{"formula": "TaCl5-adsorbed hydroxylated wurtzite ZnO(0001) slab with 5.6 bridging OH/nm²", "case": "coverage 0.92 per nm², reacted: split into TaCl4 (on O and Zn) and Cl (on Zn), 1 Ta-Cl bond opened", "xc": "r²SCAN+rVV10", "remark": "not checked against measurements; the slab has an unscreened polarization field; other products may be lower", "reactive adsorption energy relative to the gas-phase molecule (negative = exothermic) [eV]": -4.99}
{"formula": "amorphous 2:1:3 indium-gallium-zinc oxide", "case": "O atom (bonded to 2 In and 2 Ga; 3.49 Å from the defect) at an O vacancy holding one H (charge -1; as H on metal; the missing O was bonded to 2 In, 1 Ga and 1 Zn; nearest metals In at 1.8 Å, In at 2.2 Å, Ga at 2.4 Å, Zn at 2.8 Å and Zn at 3.4 Å)", "xc": "LAK on r²SCAN geometries", "remark": "such values missed their lab check; a learned potential made the glass; it may ionize in a larger cell; metals trap two of the electrons, and in HSE06 such forms are almost never as stable as charge +1; includes a lasting rearrangement of the glass", "nuclear quadrupole coupling constant C_Q of ¹⁷O [MHz]": -1.36}
{"formula": "Y-doped polar orthorhombic Hf0.75Zr0.25O2 (Pca2₁) with Y on 12.5% of cation sites and charge-compensating vacancies on 3.12% of O sites", "case": "stress-free, one quasi-random Hf21Zr7Y4O62 cell, uniform polarization reversal with the polar and spacer layers swapping roles", "xc": "r²SCAN+rVV10", "cell volume per cation at the saddle point [Å3]": 34.08, "calculated band gap (at the transition state) [eV]": 4.29}
{"formula": "amorphous 3:1:2 indium-gallium-zinc oxide", "case": "O atom (neighbours Zn at 1.95 Å (which has 4 O), Zn at 2.14 Å (4 O), In at 2.16 Å (5 O), In at 2.25 Å (5 O); 2.63 Å from the defect) at an O vacancy (charge 0; the missing O was bonded to 1 In and 3 Zn; nearest metals In at 1.7 Å, Zn at 2.0 Å, Zn at 2.3 Å, Zn at 2.5 Å and Zn at 3.4 Å)", "xc": "r²SCAN with a full core hole", "remark": "such values missed their lab check; a learned potential made the glass; it may ionize in a larger cell", "O K-edge XANES onset shift (same atom, with defect minus without) [eV]": 0.07, "ΔE_centroid (O K-edge XAS, relative to the same atom without the defect) [eV]": 0.12}